Task: estimate the rev-vdW-DF2 result for Al(CH3)3 adsorbed on an aluminum-terminated Al3Ti(110) slab precovered with 15.0 fluorine atoms per nm² (in-plane cell area 1.4 nm²) (remark: this method missed its lab check on clean surfaces; the surface itself rearranges; an adsorbed state may be short-lived; the layer has a lower arrangement that the search missed; may include a further rebuilding of the surface; it binds differently on the clean surface).
Answer: change in adsorption energy from the clean surface (positive if weaker) 0.20 eV

Q: What does r²SCAN+rVV10//rev-vdW-DF2 give for N2 on EtCp-precovered Ir(111) (1.9 EtCp/nm²) (in-plane cell area 1.61 nm²) (remark: the same calculation in rev-vdW-DF2 missed its lab check on clean surfaces; the clean surface's cell may differ in width)?
A: The change in adsorption energy from the clean surface (positive if weaker) is 0.12 eV.

Q: What does rev-vdW-DF2 give for WOF3 on Si-terminated tetragonal WSi2(112) with 12.1 preadsorbed O atoms per nm² (in-plane cell area 1.24 nm²) (remark: this method missed its lab check on clean surfaces; the surface itself rearranges; the layer rearranges into a higher form than its reference, and a lower one may exist; an adsorbed state may be short-lived; may include a further rebuilding of the surface)?
A: The change in adsorption energy from the clean surface (positive if weaker) is 1.61 eV.

Task: estimate the rev-vdW-DF2 result for atomic H adsorbed on Al-terminated RuAl(100) precovered with 2.5 (EtCp) per nm² (in-plane cell area 1.61 nm²) (remark: this method missed its lab check on clean surfaces; the layer rearranges into a higher form than its reference, and a lower one may exist; the search may have missed a lower arrangement of the layer; the clean surface was searched harder than the layer; the clean surface's cell may differ in width).
Answer: change in adsorption energy from the clean surface (positive if weaker) 0.29 eV

Task: estimate the RPBE//rev-vdW-DF2 result for the AlCl3/CoAl(110) adsorption system (Al/Co-terminated, 3.3 PF3/nm² preadsorbed) (lateral cell area: 0.91 nm²) (remark: the same calculation in rev-vdW-DF2 missed its lab check on clean surfaces; an adsorbed state may be short-lived; it may split as it lands).
Answer: change in adsorption energy from the clean surface (positive if weaker) 0.73 eV

Q: What does optB88-vdW//rev-vdW-DF2 give for SiH2I adsorbed on Si-terminated Mo3Si(110) precovered with 8.9 Si per nm² (1.35 nm² cell) (remark: the same calculation in rev-vdW-DF2 missed its lab check on clean surfaces; an adsorbed state may be short-lived; the clean surface was searched harder than the layer)?
A: The change in adsorption energy from the clean surface (positive if weaker) is 0.36 eV.

Task: estimate the rev-vdW-DF2 result for AlI3 adsorbed on an aluminum-terminated Al3Ta(110) slab precovered with 15.1 fluorine atoms per nm² (in-plane cell area 1.4 nm²) (remark: this method missed its lab check on clean surfaces; the surface itself rearranges; the layer rearranges into a lower form than its reference; it may split as it lands; the layer has a lower arrangement that the search missed; the search may have missed a lower arrangement of the layer; may include a further rebuilding of the surface; it binds differently on the clean surface).
Answer: change in adsorption energy from the clean surface (positive if weaker) 2.13 eV

Task: estimate the RPBE//rev-vdW-DF2 result for CH3O adsorbed on Ru(10-15) precovered with 2.4 Me-amd per nm² (1.69 nm² cell, Me-amd: N,N'-dimethylacetamidinate) (remark: the same calculation in rev-vdW-DF2 missed its lab check on clean surfaces; the clean surface's cell may differ in width).
Answer: change in adsorption energy from the clean surface (positive if weaker) 1.45 eV

Task: estimate the rev-vdW-DF2 result for MoBr4 adsorbed on the Mo(110) surface precovered with 10.7 × 10^14 CO/cm² (in-plane cell area 1.12 nm²) (remark: this method missed its lab check on clean surfaces; it may split as it lands; a ligand has nearly left the adsorbed molecule; an adsorbed state may be short-lived; it binds differently on the clean surface).
Answer: change in adsorption energy from the clean surface (positive if weaker) 4.51 eV

Task: estimate the r²SCAN+rVV10//rev-vdW-DF2 result for SiHCl3 adsorbed on the Ni/Si-terminated (111) surface of NiSi at an acetylacetonate precoverage of 1.9 nm⁻² (1.54 nm² cell, acac: acetylacetonate) (remark: the same calculation in rev-vdW-DF2 missed its lab check on clean surfaces; the clean surface's cell may differ in width).
Answer: change in adsorption energy from the clean surface (positive if weaker) -0.09 eV

Task: estimate the RPBE//rev-vdW-DF2 result for HCOO on the hfac-covered Rh(211) surface (1.7 hfac nm⁻²) (1.78 nm² cell, hfac: hexafluoroacetylacetonate) (remark: the same calculation in rev-vdW-DF2 missed its lab check on clean surfaces; the layer has a lower arrangement that the search missed; the search may have missed a lower arrangement of the layer; the clean surface's cell may differ in width).
Answer: change in adsorption energy from the clean surface (positive if weaker) 0.03 eV

Task: estimate the RPBE//rev-vdW-DF2 result for Si2H6/iPr-dad-covered CoSi2(111) (Si-terminated, 0.7 iPr-dad/nm²) (1.49 nm² cell, iPr-dad: 1,4-diisopropyl-1,4-diazabutadiene) (remark: the same calculation in rev-vdW-DF2 missed its lab check on clean surfaces; the clean surface's cell may differ in width).
Answer: change in adsorption energy from the clean surface (positive if weaker) 0.02 eV

Q: What does rev-vdW-DF2 give for Pt(CH3)2(CO)2 on the Si-terminated PtSi(011) surface (axes b < a < c) with a precoverage of 15.8 Si per nm² (in-plane cell area 1.58 nm²) (remark: this method missed its lab check on clean surfaces; the surface itself rearranges; it may split as it lands; the search may have missed a lower arrangement of the layer)?
A: The change in adsorption energy from the clean surface (positive if weaker) is 0.26 eV.

Task: estimate the optB88-vdW//rev-vdW-DF2 result for SiH3N(CH3)2 adsorbed on Ru/Si-terminated CsCl-type RuSi(110) precovered with 4.1 N(CH3)2 per nm² (in-plane cell area 0.97 nm²) (remark: the same calculation in rev-vdW-DF2 missed its lab check on clean surfaces; the surface itself rearranges; the layer rearranges into a higher form than its reference, and a lower one may exist; a pose with a barely broken bond is lower; an adsorbed state may be short-lived; it may split as it lands).
Answer: change in adsorption energy from the clean surface (positive if weaker) 1.04 eV

Task: estimate the rev-vdW-DF2 result for H2 on Al/Rh-terminated RhAl(110) with 13.8 preadsorbed H atoms/nm² (in-plane cell area 1.01 nm²) (remark: this method missed its lab check on clean surfaces; it may split as it lands; it binds differently on the clean surface).
Answer: change in adsorption energy from the clean surface (positive if weaker) 0.46 eV

Task: estimate the r²SCAN+rVV10//rev-vdW-DF2 result for SiHCl3 adsorbed on Co/Si-terminated CoSi(100) precovered with 4.3 PF3 per nm² (1.17 nm² cell) (remark: the same calculation in rev-vdW-DF2 missed its lab check on clean surfaces; an adsorbed state may be short-lived; a pose with a barely broken bond is lower; it may split as it lands; the slab's lower magnetic state isn't used; it binds differently on the clean surface).
Answer: change in adsorption energy from the clean surface (positive if weaker) 0.50 eV

Task: estimate the r²SCAN+rVV10//rev-vdW-DF2 result for Al(CH3)2 adsorbed on Al/Sc-terminated Al3Sc(111) precovered with 2.5 acac per nm² (2.03 nm² cell, acac: acetylacetonate) (remark: the same calculation in rev-vdW-DF2 missed its lab check on clean surfaces; the clean surface's cell may differ in width; it binds differently on the clean surface).
Answer: change in adsorption energy from the clean surface (positive if weaker) -0.09 eV

Task: estimate the RPBE//rev-vdW-DF2 result for SiH2Cl2 adsorbed on Si-terminated TaSi2(10-12) precovered with 7.9 CH3O per nm² (1.53 nm² cell) (remark: the same calculation in rev-vdW-DF2 missed its lab check on clean surfaces; the surface itself rearranges; the layer rearranges into a lower form than its reference; an adsorbed state may be short-lived; it may split as it lands; the layer has a lower arrangement that the search missed; the search may have missed a lower arrangement of the layer; may include a further rebuilding of the surface; it binds differently on the clean surface).
Answer: change in adsorption energy from the clean surface (positive if weaker) 0.18 eV

Q: What does r²SCAN+rVV10//rev-vdW-DF2 give for Cu(P(CH3)3)(acac) adsorbed on Al-terminated θ-CuAl2(001) precovered with 10.9 Al per nm² (1.83 nm² cell, acac: acetylacetonate) (remark: the same calculation in rev-vdW-DF2 missed its lab check on clean surfaces; the surface itself rearranges; an adsorbed state may be short-lived; it may split as it lands; a bond is so stretched that an adsorbate may be little more than its pieces; the clean surface was searched harder than the layer; it binds differently on the clean surface)?
A: The change in adsorption energy from the clean surface (positive if weaker) is 0.59 eV.

Task: estimate the optB88-vdW//rev-vdW-DF2 result for SiH2Cl adsorbed on Si-terminated tetragonal MoSi2(112) precovered with 3.6 (Cp) per nm² (in-plane cell area 1.65 nm²) (remark: the same calculation in rev-vdW-DF2 missed its lab check on clean surfaces; an adsorbed state may be short-lived; the search may have missed a lower arrangement of the layer; the clean surface's cell may differ in width).
Answer: change in adsorption energy from the clean surface (positive if weaker) 0.80 eV

Q: What does RPBE//rev-vdW-DF2 give for SiH4 adsorbed on Si-terminated NiSi2(111) precovered with 15.6 Ni per nm² (1.15 nm² cell) (remark: the same calculation in rev-vdW-DF2 missed its lab check on clean surfaces; it binds differently on the clean surface)?
A: The change in adsorption energy from the clean surface (positive if weaker) is -1.01 eV.

Q: What does r²SCAN+rVV10//rev-vdW-DF2 give for Si3H8 on Si-terminated C54 TiSi2(111) with preadsorbed C6H6 (1.7 nm⁻²) (in-plane cell area 1.82 nm²) (remark: the same calculation in rev-vdW-DF2 missed its lab check on clean surfaces; a pose with a barely broken bond is lower; an adsorbed state may be short-lived; it may split as it lands; the clean surface's cell may differ in width; it binds differently on the clean surface)?
A: The change in adsorption energy from the clean surface (positive if weaker) is 0.27 eV.

Q: What does r²SCAN+rVV10//rev-vdW-DF2 give for Ni(iPr-amd)2 adsorbed on Al/Ni-terminated NiAl(110) precovered with 4.9 C2H5 per nm² (1.64 nm² cell, iPr-amd: N,N'-diisopropylacetamidinate) (remark: the same calculation in rev-vdW-DF2 missed its lab check on clean surfaces; it binds differently on the clean surface)?
A: The change in adsorption energy from the clean surface (positive if weaker) is 1.23 eV.